Simulation summary

HSE06 run on ZrP2S7 in Fddd, (100) surface, ending in S over S and S, from the bulk band edges finished: ionization energy = 6.90 eV
HSE06 run on BiScSe3 in P21/m, (001) surface, ending in Se over Bi, from the bulk band edges finished: ionization energy = 5.82 eV
r2SCAN run on Ba3Fe2PtO9 in P63mc, (10-10) surface, ending in half a plane of Ba2Fe2 over O, from the bulk band edges finished: ionization energy = 3.82 eV
r2SCAN run on rock-salt GaN in Fm-3m, (311) surface, ending in half a plane of N over Ga, from the bulk band edges finished: ionization energy = 6.06 eV; vs observed: GaN (P63mc): ionisation energy = 7.5 eV (p-type; sum of electron affinity and band gap)
r2SCAN run on FePdTeO₆ in P4₂nm, #102, (101) slab, terminated by O over Pd, from the bulk band edges finished: ionization energy = 6.15 eV
HSE06 run on AgZrO(AsO₄) in C2/c, #15, (111̄) slab, terminated by Ag over O, from the bulk band edges finished: ionization energy = 7.99 eV
HSE06 run on Sr₅Mo₂N₇ in P1̄, #2, (001) slab, terminated by Mo over N, from the bulk band edges finished: ionization energy = 4.00 eV
r2SCAN+rVV10 run on GeBr₂F₁₀ in P2₁/c, #14, (001) slab, terminated by a half-occupied layer of F over a half-occupied layer of F, Br, F, F, a half-occupied layer of F, F, Ge, F, a half-occupied layer of F and F, from the bulk band edges finished: ionization energy = 8.69 eV
HSE06 run on YInTeSe in R3m, #160, (112̄0) slab, terminated by YInTeSe over YInTeSe, from the bulk band edges finished: ionization energy = 3.84 eV
HSE06 run on BaCaSn in Pnma, (101) surface, ending in BaSn over Ba, from the bulk band edges finished: ionization energy = 2.80 eV
HSE06 run on tellurium(VI) oxide (TeO₃) in C2/m, #12, (001) slab, terminated by 3 O over 2 Te, from the bulk band edges finished: ionization energy = 10.36 eV
HSE06 run on half-Heusler TiIrSb in F4̄3m, #216, (100) slab, terminated by TiSb over Ir, from the bulk band edges finished: ionization energy = 4.54 eV
HSE06 run on Sr₄Ti₃IrO₁₂ in P4/m, #83, (001) slab, terminated by Sr₂O₂ over TiIrO₄, from the bulk band edges finished: ionization energy = 3.52 eV
r2SCAN+rVV10 run on BaBi₂S₄ in Cmcm, #63, (100) slab, terminated by BaBi₂S₄ over BaBi₂S₄, from the bulk band edges finished: ionization energy = 5.09 eV
r2SCAN+rVV10 run on BaTeSe₃ in Pnma, #62, (001) slab, terminated by Se over Ba, from the bulk band edges finished: ionization energy = 4.82 eV
r2SCAN run on AgMnSnS₄ in Imma, #74, (001) slab, terminated by 2 S over 2 Sn, from the bulk band edges finished: ionization energy = 5.87 eV